First-principles data

Ga$_3$AlP$_4$ (P$\bar{4}$3m), gold dopant on a gallium site (AuGa), chemically ordered alloy, growth conditions giving the lowest formation energy, Δμ(Au) = 0 eV, Δμ(Ga) = -0.74 eV with respect to elemental Au and Ga by r2SCAN with HSE06 band edges (remark: the defect may not keep this charge in a larger cell; not checked against measurements) → defect formation energy at the valence band maximum (q = +2) 2.45 eV